Computed values

We ran PET-MAD-S 1.6 (machine-learned potential) on orthorhombic BaPdSb2 (Cmcm, orthorhombic) and found that its volume is 28.4 Å³ per atom.

We ran MACE-MPA-0 (machine-learned potential) on monoclinic CoNiPdPt (P2/m, monoclinic) and found that its volume is 13.6 Å³ per atom.